Simulation summary

Crystal  Symmetry  Case  Method  Result
Hf4BN3  Pm-3m  (110) surface, ending in half a plane of Hf2N2 over Hf2BN  r²SCAN  Hf surface-atom displacement along the outward normal, referenced to the slab center -0.19 Å; N surface-atom displacement along the outward normal, referenced to the slab center -0.17 Å
Ba$_2$ZnF$_6$  Cmce  (311) surface plane, terminated by a half-occupied layer of F, with 2 F and 2 F beneath  r²SCAN  F surface-atom displacement along the outward normal, referenced to the slab center -0.37 Å
Sr2CoTeO6  P21/c  (011) surface, ending in half a plane of Co over O  r2SCAN+U  Co surface-atom displacement along the outward normal, referenced to the slab center -0.64 Å
HoZrSb  I4/mmm  (001) surface plane, Ho-terminated, with Sb beneath  r2SCAN+rVV10  Ho surface-atom displacement along the outward normal, referenced to the slab center -0.20 Å
A15 Nb$_3$Ga  -  (100) surface plane, terminated by a half-occupied layer of Nb, with Nb$_2$Ga beneath  r²SCAN  Nb surface-atom displacement along the outward normal, referenced to the slab center -0.11 Å
Sc2IrPt  P4/mmm  (100) surface, ending in half a plane of Sc over IrPt  r²SCAN  Sc surface-atom displacement along the outward normal, referenced to the slab center -0.21 Å
SnP$_4$O$_{11}$  Cmce  (110) surface plane, terminated by O (out of PO$_2$), with PO (out of PO$_2$) and PO$_2$ beneath  r²SCAN  O surface-atom displacement along the outward normal, referenced to the slab center 0.00 Å
Mn(SeO3)2  P21/c  (001) surface, ending in half a plane of Mn over O  r2SCAN+U  Mn surface-atom displacement along the outward normal, referenced to the slab center -1.91 Å
Ba$_3$P$_6$O$_6$N$_8$  P-3  (0001) surface plane, terminated by a half-occupied layer of Ba, with Ba and 3 O beneath  r²SCAN  Ba surface-atom displacement along the outward normal, referenced to the slab center -0.68 Å
antiperovskite La3AlN  Pm-3m  (110) surface, ending in half a plane of La over LaAlN  r2SCAN+rVV10  La surface-atom displacement along the outward normal, referenced to the slab center -0.39 Å
Lu$_2$Ni$_3$B$_6$  Cmmm  (221) surface plane, terminated by 2 B, with B beneath  r²SCAN  B surface-atom displacement along the outward normal, referenced to the slab center -0.15 Å
Sr3Pd2Ag2Ge4  Immm  (114) surface, ending in Ge over Ge and SrAg  r²SCAN  Ge surface-atom displacement along the outward normal, referenced to the slab center -0.20 Å